Calculated properties

[r2SCAN shifted to the HSE06 gap] trigonal BaLa₄Ti₄O₁₅ (P3c1, No. 158): refractive index at 589 nm (across c) = 2.31, refractive index at 589 nm (along c) = 2.18
[r2SCAN+U+rVV10 shifted to the HSE06 gap] triclinic TlCd₂MnBr₈ (P-1, No. 2): theoretical onset above band gap = 0.03 eV, onset of direct absorption at 10 per μm = 0.99 eV